compound & space group & functional & volume [Å³/atom] \\
\hline
In2GeSe & I-42d & HSE06 & 29.7 \\
RuOs & P-6m2 & r2SCAN & 13.8 \\
MnVO4 & Cmcm & r2SCAN+U & 11.8 \\
Zr2VN3 & Immm & r2SCAN & 11.3 \\